First-principles data

formula & symmetry & case & functional & remark & surface energy σ [J m⁻²] \\
\hline
Te17Se12 & P1 & (11-1) surface & r²SCAN+rVV10 & may be polar & 0.22 \\
(0001)-oriented BiCo2O6 surface & P-31m & - & r2SCAN & - & 0.68 \\
(110)-oriented In2GeSe surface & I-42d & - & r²SCAN+rVV10 & - & 0.59 \\
(101)-oriented Fe8Co2Cu surface & C2/m & - & r2SCAN & - & 2.49 \\
Y2FeCo2 & Cmce & (010) surface & r2SCAN & - & 1.26 \\
(001)-oriented Zn2SiTe4 surface & I-4 & - & r²SCAN+rVV10 & - & 0.52 \\
(010)-oriented YAlS3 surface & Ama2 & - & r²SCAN+rVV10 & - & 0.09 \\
(01-12)-oriented Mn3Pd5Sn2 surface & R-3m & - & r2SCAN & - & 1.33 \\